Calculated properties

[r²SCAN+rVV10] single Co adatom on Si0.5Ge0.5(100)-(2×1), with one H on each dimer atom, with any surface reaction taken into account (remark: this method missed its lab check; an atom lies within the surface; it reacts with the surface, and a lower structure may well be missing): binding energy against the free atom (positive if bound) = 3.25 eV
[r²SCAN ΔSCF on r²SCAN+rVV10 geometries] bare Rh(111), surface Rh atom (bonded to 9 Rh, and to Si of the adsorbate; 0.1 Å above the adsorbate-free surface's top heavy atom; one of 2 alike) beside reacted SiH2I2 (split into SiH (on Rh), H (on Rh) and 2 × I (on Rh)), coverage 1.01 per nm² (remark: its lab check passed, but had no case like this; other products may be lower): core-level Rh 3d5/2 binding energy (from the Fermi level, calibrated to one measured line) = 306.82 eV, core-level Rh 3d5/2 binding-energy shift (relative to the substrate's own line) = -0.40 eV, initial-state part of the Rh 3d5/2 shift (relative to the substrate's own line) = -0.60 eV, final-state (screening) part of the Rh 3d5/2 shift (relative to the substrate's own line) = 0.20 eV
[PBEsol ΔSCF on r²SCAN geometries] TaN(001)/a-HfO2/TaN(001) MIM structure, N atom (bonded to 5 Ta at 2.22 to 2.45 Å and 1 Hf at 2.36 Å; in the electrode's outer plane) in a stack (remark: atoms' shifts narrowly missed their lab check; one small model of the interface): core-level N 1s binding energy (from the Fermi level, calibrated to one measured line) = 397.79 eV, core-level N 1s binding-energy shift (relative to the mean line inside the electrode) = -0.38 eV, initial-state part of the N 1s shift (relative to the mean line inside the electrode) = -0.37 eV, final-state (screening) part of the N 1s shift (relative to the mean line inside the electrode) = -0.01 eV
[r2SCAN] low-density amorphous structure of InGaZnO4 at 5.53 grams per cubic centimetre, Ga atom (bonded to 4 O; 2.34 Å from the defect) at interstitial H (charge +1; as a hydroxyl; nearest metals Ga at 2.3 Å, Ga at 2.3 Å, Zn at 2.5 Å, In at 2.9 Å and In at 3.0 Å) (remark: not checked against measurements; a learned potential made the glass; includes a lasting rearrangement of the glass; without the cell's charged background, about 0.2 eV higher per unit of positive charge; with the core hole its sign may differ): initial-state Ga 1s binding-energy shift (relative to its element's mean in the defect-free film) = -0.12 eV, initial-state Ga 1s binding-energy shift (relative to the same atom without the defect) = 0.21 eV
[ωB97M-V//ωB97X-D3(BJ)] gaseous SiH(NsBu2), name: (di-sec-butylamido)hydridosilicon (remark: more diffuse functions might bind the anion more): Si 3p share of the extra electron's orbital in the relaxed anion = 82 %, N 2p share of the extra electron's orbital in the relaxed anion = 10 %, share of the extra electron's orbital in the relaxed anion that lies outside the free atoms' occupied shells = 6 %, root-mean-square radius of the extra electron's orbital in the relaxed anion = 2.4 Å
[optB88-vdW//rev-vdW-DF2] Ni(iPr-amd)2 adsorbed on Al/Ni-terminated NiAl(110) precovered with 21.9 Ni per nm², 1.64 nm² cell, iPr-amd: N,N'-diisopropylacetamidinate (remark: the same calculation in rev-vdW-DF2 missed its lab check on clean surfaces): adsorption energy (negative if bound) = -3.94 eV
[CCSD(T)//ωB97X-D3(BJ)] gas-phase DEA reaction TiH3 + e⁻ → TiH2 + H⁻ (remark: not checked against measurements): thermochemical threshold energy at 0 K = 1.93 eV
[r²SCAN+rVV10] amorphous SiCN:H dielectric whose H atomic fraction is 39% (represented by Si36N22C28H54), reaction Si-N + H2 → Si-H + H-N of one molecule with one Si-N bond, at one 1.75 Å bond picked for a low transition state, with the attacked Si bonded to 2 N and 2 C, and the leaving N to 1 H and 2 Si at angles of 108° and 115° to the bond, in the product (remark: the glass is a bond-switching model; the attacked bond doesn't fully break): distance from the attacked Si to the leaving N = 1.96 Å, distance from the attacked Si to the molecule's attacking H = 1.51 Å, distance from the molecule's attacking H to the transferred H = 2.04 Å, distance from the leaving N to the transferred H = 1.02 Å